DFT results

- RbScTe<sub>2</sub> (P-3m1): r²SCAN+rVV10 energy of formation -1.46 eV per atom
- EuYN<sub>2</sub> (P4/mmm): DFT (r2SCAN) energy of formation -1.51 eV per atom
- LuSbO4 (Cmmm): DFT-PBE energy of formation -2.27 eV per atom
- KPt<sub>2</sub>Cd<sub>4</sub> (P4/mmm): DFT (r2SCAN) energy of formation -0.20 eV per atom
- EuPtAl (Pnma): DFT (r2SCAN) energy of formation -1.02 eV per atom
- PbCl<sub>2</sub>·2H<sub>2</sub>O (Cm): DFT (r2SCAN) energy of formation -1.15 eV per atom
- chromium trifluoride (Cmcm): r²SCAN+U energy of formation -3.03 eV per atom [measured: CrF3 (hexagonal, R-3c): formation enthalpy -1159 kJ/mol (298 K)]
- TiMo<sub>2</sub>Al (P4<sub>2</sub>/mmc): DFT (r2SCAN) energy of formation -0.26 eV per atom